Simulation summary

In2S3 (R-3c), Ni substituting for In, 1 in 12 | DFT-r2SCAN | net spin magnetization integrated over the cell 1 μ_B | maximum spin magnetic moment on a single atom 0.995 μ_B
CaO4Cl2, neutral Ca vacancy in a sheet, 28-atom cell | optB88-vdW | net spin magnetization integrated over the cell 2 μ_B | maximum spin magnetic moment on a single atom 0.106 μ_B
Fr2VOF5 (No. 107), nitrogen-on-oxygen substitution (N_O), substitution level 1/4 | DFT-r2SCAN | net spin magnetization integrated over the cell 1 μ_B
CsY2F7 (Cmmm), neutral F vacancy (site 3 of 3), 40-atom cell | DFT-PBEsol | net spin magnetization integrated over the cell 1 μ_B | maximum spin magnetic moment on a single atom 0.066 μ_B
Na5WNO4 (No. 36), silicon-on-nitrogen substitution (Si_N), substitution level 1/4 | DSH | net spin magnetization integrated over the cell 1 μ_B
Ga4NP2As (No. 115), neutral gallium on the arsenic site (Ga_As), 32-atom supercell | MVS (remark: doubtful: the moment doesn't fit the electron count, so bands are partly filled on this k-mesh) | net spin magnetization integrated over the cell 0.661 μ_B | maximum spin magnetic moment on a single atom 0.070 μ_B
CdInGaO4 (No. 8), neutral vacancy on the cadmium sublattice (V_Cd), 28-atom supercell | PBEsol+SOC | net spin magnetization integrated over the cell 1.993 μ_B | maximum spin magnetic moment on a single atom 0.278 μ_B | max. abs. orbital moment on a single atom 0.013 μ_B
In2AsSb (Pmc21), neutral Sb vacancy, 32-atom cell | DFT-PBEsol (remark: doubtful: the moment doesn't fit the electron count, so bands are partly filled on this k-mesh) | net spin magnetization integrated over the cell 0.743 μ_B | maximum spin magnetic moment on a single atom 0.101 μ_B
Co3C2Se2O10 (No. 12), iridium-on-cobalt substitution (Ir_Co) (site 1 of 2), substitution level 1/6 | DFT-r2SCAN | net spin magnetization integrated over the cell 14 μ_B | maximum spin magnetic moment on a single atom 2.626 μ_B
MgCdSSe (No. 8), copper-on-magnesium substitution (Cu_Mg) (next to 1 S and 3 Se), substitution level 1/8 | DD-r2SCANH (remark: doubtful) | net spin magnetization integrated over the cell 1 μ_B
GeBi2Te4 (R-3m), Pd substituting for Ge, 1 in 4 | DFT (LDA) (remark: doubtful) | net spin magnetization integrated over the cell 0.457 μ_B | maximum spin magnetic moment on a single atom 0.123 μ_B
MnZrO3 (No. 161), neutral vacancy on the manganese sublattice (V_Mn), 40-atom supercell | DFT-PBEsol | net spin magnetization integrated over the cell 3 μ_B | maximum spin magnetic moment on a single atom 4.285 μ_B
Cs2Rb2HgBi2 (No. 166), tin-on-bismuth substitution (Sn_Bi), substitution level 1/8 | DFT-PBEsol | net spin magnetization integrated over the cell 1 μ_B | maximum spin magnetic moment on a single atom 0.185 μ_B
Ba4BiI5 (No. 71), neutral vacancy on the iodine sublattice (V_I) (4-fold site), 30-atom supercell | DFT-r2SCAN | net spin magnetization integrated over the cell 1 μ_B | maximum spin magnetic moment on a single atom 0.040 μ_B
cupric molybdate-III, aluminum-on-copper substitution (Al_Cu), substitution level 1/4 | r2SCAN+D3(BJ)-ATM (remark: not the ground state) | net spin magnetization integrated over the cell 2 μ_B | maximum spin magnetic moment on a single atom 0.557 μ_B
zinc telluride (No. 181), molybdenum-on-zinc substitution (Mo_Zn), substitution level 1/12 | DFT-PBEsol | net spin magnetization integrated over the cell 2 μ_B | maximum spin magnetic moment on a single atom 1.503 μ_B
RbAgH2Br4 (No. 23), sulfur-on-bromine substitution (S_Br), substitution level 1/16 | DFT-r2SCAN | net spin magnetization integrated over the cell 1 μ_B
layered perovskite distrontium titanate, cobalt-on-titanium substitution (Co_Ti), substitution level 1/5 | MS0 | net spin magnetization integrated over the cell 1 μ_B | maximum spin magnetic moment on a single atom 0.605 μ_B
rhombohedral yttrium oxide chloride, nitrogen-on-oxygen substitution (N_O), substitution level 1/8 | rVV10 | net spin magnetization integrated over the cell 1 μ_B | maximum spin magnetic moment on a single atom 0.659 μ_B
2H ε-gallium monoselenide, titanium-on-gallium substitution (Ti_Ga) (site 1 of 2), substitution level 1/16 | DD-r2SCANH | net spin magnetization integrated over the cell 1 μ_B | maximum spin magnetic moment on a single atom 0.843 μ_B
rutile NiF2 (P42/mnm), O substituting for F, 1 in 16 | BEEF-vdW | net spin magnetization integrated over the cell 1 μ_B | maximum spin magnetic moment on a single atom 1.640 μ_B
NaCaCrH6 (F-43m), neutral Ca vacancy, 36-atom cell | DFT-PBEsol | net spin magnetization integrated over the cell 10 μ_B | maximum spin magnetic moment on a single atom 1.812 μ_B
BaInVF6 (No. 156), neutral vanadium self-interstitial, 27-atom supercell | WC | net spin magnetization integrated over the cell 11 μ_B | maximum spin magnetic moment on a single atom 2.501 μ_B
Sr2CoReO6 (P21/c), F substituting for O (site 1 of 3), 1 in 24 | DFT-PBEsol (remark: not the ground state) | net spin magnetization integrated over the cell 7 μ_B | maximum spin magnetic moment on a single atom 2.227 μ_B
ZrP2O6F2, neutral vacancy on the phosphorus sublattice (V_P) in a sheet, 33-atom supercell | DFT-r2SCAN | net spin magnetization integrated over the cell 1 μ_B | maximum spin magnetic moment on a single atom 0.392 μ_B
ilmenite-type magnesium metasilicate, niobium-on-silicon substitution (Nb_Si), substitution level 1/8 | LDA+U | net spin magnetization integrated over the cell 0.999 μ_B | maximum spin magnetic moment on a single atom 0.694 μ_B
PbReF6 (No. 148), neutral fluorine self-interstitial (F_i), 32-atom supercell | DFT (LDA) | net spin magnetization integrated over the cell 11 μ_B | maximum spin magnetic moment on a single atom 2.127 μ_B
Rb4CdZnSn2 (No. 12), copper-on-zinc substitution (Cu_Zn), substitution level 1/4 | DFT (LDA) (remark: doubtful: the moment doesn't fit the electron count, so bands are partly filled on this k-mesh) | net spin magnetization integrated over the cell 0.750 μ_B | maximum spin magnetic moment on a single atom 0.253 μ_B
Ru9Ir5 (No. 156), cobalt-on-ruthenium substitution (Co_Ru) (site 4 of 9), doped with 3.7% cobalt | DFT-PBEsol (remark: doubtful) | net spin magnetization integrated over the cell 0.342 μ_B
CaPd3S4 (No. 223), neutral vacancy on the calcium sublattice (V_Ca), 32-atom supercell | LAK (remark: doubtful: the moment doesn't fit the electron count, so bands are partly filled on this k-mesh) | net spin magnetization integrated over the cell 1.343 μ_B | maximum spin magnetic moment on a single atom 0.066 μ_B
La2CoPtO6 (P21/c), neutral O vacancy (site 2 of 3), 40-atom cell | DFT-PBEsol | net spin magnetization integrated over the cell 12 μ_B | maximum spin magnetic moment on a single atom 2.357 μ_B
TiSiC2 (No. 115), phosphorus-on-carbon substitution (P_C), doped with 6.25% phosphorus | DFT-HSE06 (remark: doubtful) | net spin magnetization integrated over the cell 0.000 μ_B | maximum spin magnetic moment on a single atom 0.000 μ_B